Simulation summary

ωB97X-D3(BJ) run on gas-phase WHCl4···AlH3 adduct formed prior to ligand exchange to WH2Cl3 and AlH2Cl, doublet finished: separation of the aluminum and chlorine atoms between which the reaction forms a bond = 3.49 angstrom, Al-Cl MBO (bond formed on reaction) = 0.00
ωB97X-D3(BJ) run on gas-phase reaction AlCl3 + HBr → AlBrCl2 + HCl finished: length of the reacting Al–Cl bond in the first reactant = 2.07 angstrom, Al–Cl Mayer bond order in the first reactant (reacting bond) = 1.27, Hirshfeld atomic charge on aluminum in reactant 1 = 0.54 e, bond distance d(H–Br) (reactant 2, reacting bond) = 1.42 angstrom, Mayer bond order of the reacting H-Br bond in the second reactant = 0.99